Rb2TeCl6 (rubidium hexachlorotellurate(IV)) (space group I4/m, no. 87) / GGA-PBEsol (remark: doubtful) / hole mass (harmonic mean over directions) 1.974 m_e